| Compound | Space group | System | Functional | Remark | Result |
|---|---|---|---|---|---|
| the gas-phase ligand exchange GeH(CH3)3 + Al(CH3)3 → Ge(CH3)4 + AlH(CH3)2 | - | - | PW6B95-D3(BJ)//ωB97X-D3(BJ) | not checked against measurements | ΔH of reaction at 298 K 12.1 kJ mol⁻¹ |
| alpha-Al2O3 | - | complex of a Zr atom occupying an Al lattice site and a Mg atom occupying an Al lattice site, charge -1, spin 1/2, about C1 symmetry, nucleus: Al with 6 O at 1.84 to 2.01 Å, 3.52 Å from the atom with the most spin | HSE06 | the isotropic part lacks core polarization | smallest-magnitude principal component of A(²⁷Al) 22.5 MHz; aluminum-27 A-tensor principal value ranked second by magnitude 22.8 MHz; largest-magnitude principal value of the ²⁷Al hyperfine tensor 26.7 MHz |
| β-Ga2O3 | C2/m | Pb atom occupying a Ga lattice site, q = -1, 6-fold coordinated Ga site, host Ga–O bond lengths 1.94–2.07 Å | r2SCAN | such values missed their lab check, which had only other elements | initial-state chemical shift of the Ga 2p binding energy with respect to the defect-free host, averaged over 2 atoms located 3.1 Å from the center of the defect -0.43 eV; initial-state chemical shift of the Ga 2p binding energy with respect to the defect-free host, averaged over 2 atoms located 3.2 Å from the center of the defect -0.27 eV; Ga 2p BE(defective) − BE(pristine), initial state only, 2-atom mean for the lower-valued of 2 kinds of site at 3.3 Å from the defect centre -0.39 eV; initial-state Ga 2p core-level binding energy shift relative to the pristine crystal for an atom 3.3 Å from the defect center (higher value of 2 inequivalent site types at that distance) -0.28 eV; ΔE_B(Ga 2p) w.r.t. perfect bulk (initial-state approx., 1 atom, 3.4 Å from defect center) -0.44 eV |
| non-crystalline In–Ga–Zn oxide with [In]:[Ga]:[Zn] = 4:1:1 | - | In atom (bonded to 5 O and 1 H; to 5 O without the defect; 2.09 Å from the defect) at interstitial H (charge -1; as H on metal; nearest metals In at 1.8 Å, In at 2.1 Å, Zn at 3.0 Å, In at 3.1 Å and In at 3.4 Å) | r2SCAN | not checked against measurements; a learned potential made the glass; usually not the lowest form at this charge; without the cell's charged background, about 0.2 eV higher per unit of positive charge; with the core hole its sign may differ | initial-state In 1s core-level binding energy shift relative to the In average in the defect-free film 0.40 eV; defect-induced initial-state shift in the In 1s binding energy of the same atom -0.26 eV |
| CH2CHCCH(ads) on Ti5Si3(0001) with Si/Ti termination | - | - | detailed balance with unit sticking on rev-vdW-DF2 | this method missed its lab check on binding energies; the program warned about an electronic state | log10(k_d/s⁻¹) for desorption at 200 °C -30.3; log10(k_d/s⁻¹) for desorption at 300 °C -21.7; log10(k_d/s⁻¹) for desorption at 400 °C -15.7 |
| TiC | Fm-3m | Ir migration by the vacancy mechanism, on Ti's site, paired with a vacancy of Ti | RPBE on r2SCAN geometries | not checked against measurements; activation energies built on it missed their lab check | barrier to long-range 3D migration 6.43 eV; E_saddle,max (solute hops) − E_min (solute–vacancy pair) 6.38 eV |
| bare Ge(100), with buckled dimers (p(2×2)) | - | Mo atom (in MoO2; bonded to 2 O, and to 2 Ge of the surface) of the adsorbed product of the step MoO2Cl* → MoO2* + Cl* (earlier: MoO2Cl2 dissociates at its bond to Cl), coverage 0.78 per nm² | HSE06 ΔSCF on r2SCAN+rVV10 geometries | its lab check passed, but had no case like this; its calibration, in a metal, may not carry over; the product may have lower forms; less sure, as electrons probably drifted into a level that the hole pulls down; less sure for a transition metal in a compound | BE(Mo 3d5/2) relative to E_vac of the surface prior to adsorption (single-line experimental calibration) 233.91 eV |
| Ta3N5 | Cmcm | Re on Ta's site, on the 8f site with 6 N neighbours at a mean 2.09 Å | r2SCAN | this charge state isn't settled | Q_Bader(Re), q = -1 1.99 e; Q_Bader(Re), q = -2 1.78 e |
| gaseous CoCp(vtms) | - | name: (cyclopentadienyl)(vinyltrimethylsilane)cobalt | binary-encounter-Bethe (BEB) theory on G0W0 levels//ωB97X-D3(BJ) | not checked against measurements | k_ion (Maxwellian electrons, k_BT = 2 eV) 1.3e-15 m³/s; k_ion (Maxwellian electrons, k_BT = 3 eV) 8.6e-15 m³/s; k_ion (Maxwellian electrons, k_BT = 5 eV) 4.9e-14 m³/s; k_ion (Maxwellian electrons, k_BT = 10 eV) 2.4e-13 m³/s |
| In diffusion along the Σ5 (310)[001] symmetric tilt grain boundary in fcc Rh | - | - | PBEsol | the same calculation in r2SCAN missed its lab check | segregation energy relative to the most stable site in bulk Rh (negative = favourable) -0.77 eV |
| OH-terminated α-cristobalite SiO2(101) with 4.9 single Si-OH groups per nm² | - | band of the bend of CH bonded to two C and Hf (mixed with the C-C stretch of CH bonded to two C and Hf; the 3rd highest in wavenumber of 6 such; 2 modes per cell) at the reacting site before the step O-Hf(C5H5)(NMe2)(OH)* + H2O → O-Hf(C5H5)(OH)2* + HNMe2 (earlier: HfCp(NMe2)3 binds at O-H and loses NMe2 as HNMe2, then H2O replaces the grafted group's NMe2 with OH, releasing HNMe2), cell area 1.6 nm² | rev-vdW-DF2 | such values missed their lab check in r2SCAN+rVV10 | intensity-weighted average harmonic wavenumber 1052 cm⁻¹ |
| the reaction Mo((CH3)3CN)2(N(CH3)2)2* → Mo((CH3)3CN)2(CH3NCH2)(N(CH3)2)* + H* on Mo(321) precovered with 5.4 Si per nm² | - | 1.67 nm² cell | RPBE//rev-vdW-DF2 | - | E_a,app (from the gas-phase reactant) 1.74 eV |
| Ir in place of one Al atom 5.5 Å below the Al-terminated γ-TiAl(110) surface | - | indices of the four-atom cell | rev-vdW-DF2 | - | vertical position of Ir above the clean surface's outermost atoms -5.57 Å; off-site relaxation distance of iridium 0.02 Å; r(Ir–nearest Al) 2.74 Å; r(Ir–nearest Ti) 2.80 Å; partial charge on Ir from Bader analysis -2.85 e; maximum relaxation distance of any host atom 0.09 Å |
| Ga3AlP4 | P-43m | interstitial Ti, an ordered alloy | r2SCAN | a lower state may be missing; the spin is unsure | Ti site-projected magnetic moment inside the PAW augmentation sphere, defect charge +3 0.63 μ_B; Ti site-projected magnetic moment inside the PAW augmentation sphere, defect charge +2 1.35 μ_B; Ti site-projected magnetic moment inside the PAW augmentation sphere, defect charge +1 1.73 μ_B; Ti site-projected magnetic moment inside the PAW augmentation sphere, defect charge 0 1.38 μ_B; Ti site-projected magnetic moment inside the PAW augmentation sphere, defect charge -1 1.00 μ_B |
| amorphous InGaZnO4 surface with an OH density of 6.9 nm⁻² | - | reaction O-Hf(C5H5)(NMe2)2* + H2O → O-Hf(C5H5)(NMe2)(OH)* + HNMe2 (co-reactant's ligand exchange; following O-H* + HfCp(NMe2)3 → O-Hf(C5H5)(NMe2)2* + HNMe2; the grafted Hf is bonded to two O of the surface), 1.16 nm² surface cell | r2SCAN+rVV10 | one patch of a glass that a learned potential made | ΔZPE_ads before reaction 0.12 eV; difference in zero-point energy between the separated products and the separated reactants (products minus reactants) 0.02 eV |
| polar orthorhombic (Pca21) Hf0.5Zr0.5O2 with Sr on 3.12% of the cation sites and W on 3.12% of the cation sites | - | stress-free, one quasi-random Hf15Zr15SrWO64 cell | LDA | not checked against measurements | direction-averaged optical permittivity 5.38 |
| a-HfO2 on monolayer WS2 | - | O atom (bonded to 1 O at 1.44 Å and 3 Hf at 2.30 to 2.32 Å; 1.4 Å from the defect's centre; 3.2 Å into the amorphous HfO2 from the interface) at an O dangling bond (backed by one Hf) (charge +1; 2.5 Å into the amorphous HfO2 from the interface) in a stack | PBEsol ΔSCF on HSE06+D3(BJ) geometries | atoms' shifts narrowly missed their lab check; one small model of the interface; atoms move off their sites | O 1s XPS peak shift toward higher binding energy from the average position inside the amorphous HfO2 before the defect is introduced 2.61 eV; initial-state O 1s CLS vs. the mean line of the defect-free a-HfO2 interior 2.58 eV; ΔBE(O 1s), final-state component, w.r.t. avg. BE inside defect-free a-HfO2 0.03 eV |
| SiFI3* → SiI3* + F* on Co/Si-terminated CoSi2(110) | - | - | r2SCAN+rVV10//rev-vdW-DF2 | not checked against measurements | reaction energy with each species adsorbed separately -0.94 eV |
| Au on Zr's site in amorphous Ru50Zr50 | - | mean over sites | r2SCAN | not checked against measurements; a learned potential made the glass; only 1 site gave a value | energy of substitution with Au and Zr chemical potentials taken from the bulk elements 1.16 eV |
| a single V adatom on bare TiN(100) | - | - | transition-state theory on r2SCAN+rVV10 | this method missed its lab check on barriers; the program warned about an electronic state | site-to-site jump frequency per path along the easiest direction at 25 °C 200000 s⁻¹; site-to-site jump frequency per path along the easiest direction at 100 °C 4.7e+06 s⁻¹; site-to-site jump frequency per path along the easiest direction at 250 °C 1.7e+08 s⁻¹; site-to-site jump frequency per path along the easiest direction at 400 °C 1.2e+09 s⁻¹ |
| gaseous Rh(iPr-amd)(C2H4) | - | name: (N,N'-diisopropylacetamidinato)(ethylene)rhodium | B2GP-PLYP-D3(BJ)//ωB97X-D3(BJ) | not checked against measurements; an electronic state is unsure | VIE 6.78 eV |
| amorphous As2Se3 | - | one NH3 molecule, at one cell's bottleneck, centred 2.41 Å from the nearest atom of the undisturbed glass, closest contact H to Se 2.35 Å | r2SCAN on r2SCAN+rVV10 geometries | not checked against measurements; a learned potential made the glass; a lower path may be missing | overall permeation barrier along the optimal minimum-energy path (MEP) through the glass, referenced to the isolated gas species 0.60 eV; migration energy E_m (deepest site to the peak of the lowest-barrier path across the glass) 0.89 eV |
| zincblende GaAs | F-43m | interstitial C, charge state 0, 2 unpaired spins, defect concentration 1e20 cm⁻³ | PBEsol (partly with r2SCAN force constants) + T-matrix and Boltzmann transport | the same calculation in r2SCAN missed its lab check; leaves out scattering by the defect's spin or reorientation; from a small supercell, whose images affect the defect strongly | κ_L (300 K, boundary MFP 20 nm) 4.85 W m-1 K-1; κ_L (300 K, boundary MFP 100 nm) 8.92 W m-1 K-1; κ_L (300 K, boundary MFP 1000 nm) 14.5 W m-1 K-1 |
| adsorbed SiClOCH(CH3)2 splitting into adsorbed CH3CH(CH3)O and SiCl on the C54-TiSi2(131) slab (Si/Ti-terminated, axes a < b < c) | - | - | harmonic transition-state theory on RPBE//rev-vdW-DF2 | - | lg(k_fwd/s⁻¹) at 200 °C 8.9; lg(k_fwd/s⁻¹) at 300 °C 9.6; lg(k_fwd/s⁻¹) at 400 °C 10.1; log10 of the reverse rate constant in s⁻¹ at 300 °C, per site at unit coverages 6.7 |
| Mg3CdTe4 | P-43m | Ta on Cd's site, an ordered alloy, with the pure elements as reservoirs | r2SCAN+rVV10 with HSE06 band edges | not checked against measurements | formation energy for E_F in the middle of the band gap 2.80 eV; thermodynamically stable charge state at E_F = E_VBM + E_g/2 1 e |
| bixbyite In2O3 | Ia-3 | Ru on In's site, S6-symmetric In site, charge +2, 3 unpaired electrons | r2SCAN | - | Ru-O bond length (6 nearest O atoms) 1.98 Å; Ru–O stretching force constant for the 6 nearest O neighbors 7.0 eV/Å² |
| CH2OH(ad) on an Ir(111) slab preloaded with 1.9 acac ligands per nm² | - | 1.61 nm² cell, acac: acetylacetonate | r2SCAN+rVV10//rev-vdW-DF2 | the same calculation in rev-vdW-DF2 missed its lab check on clean surfaces; the clean surface's cell may differ in width | change in adsorbate binding energy from the clean surface (positive = weakened, negative = strengthened) 0.00 eV |
| monoclinic ZrO2 | - | complex of interstitial O and a Ge atom occupying a Zr lattice site, +1 charge state, S = 1/2, symmetry close to C1 | DD-PBE0 on HSE06 geometries | - | total spin population on the Ge atoms 0.00 electrons; total spin population on the O atoms 1.01 electrons; total spin population on the Zr atoms -0.01 electrons |
| lone Nb adatom on a suspended 1T-PtSe2 sheet, one layer thick, with a single Pt vacancy | - | - | rev-vdW-DF2 on r2SCAN+rVV10 geometries | the same calculation in r2SCAN+rVV10 missed its lab check; may not be converged | energy at the penetration transition state, referenced to the free atom -4.49 eV |
| CH3CH(CH3)NCHCH3 adsorbed on the (010) surface of NiSi with mixed Ni/Si termination (lattice parameters b < a < c) | - | - | RPBE//rev-vdW-DF2 | the same calculation in rev-vdW-DF2 missed its lab check | E_ads (negative if bound) -0.80 eV; formation energy taking CH4(g), NH3(g) and H2(g) as reference states 4.43 eV |
| transition state for the gas-phase protolysis reaction ZrCl4 + CH3SH → Zr(CH3S)Cl3 + HCl | - | reaction path with spin multiplicity 1 | ωB97X-D3(BJ) | - | unsigned imaginary frequency ν_i 161 cm⁻¹; sum of Hirshfeld charges on the atoms of the first reactant -0.07 e |
| non-crystalline Ga-Zn oxide of metal composition Ga:Zn = 1:5 | - | O atom (neighbours Zn at 1.84 Å (which has 4 O), Zn at 1.88 Å (4 O), Zn at 1.89 Å (4 O); 3.08 Å from the defect) at an O vacancy holding two H (charge 0; as two H on metals; the missing O was bonded to 4 Zn; nearest metals Zn at 2.0 Å, Zn at 2.1 Å, Zn at 2.4 Å, Zn at 2.8 Å and Zn at 2.9 Å) | r2SCAN ΔSCF | not checked against measurements; a learned potential made the glass; includes a lasting rearrangement of the glass | O 1s binding energy relative to the average for oxygen in the defect-free film -0.84 eV |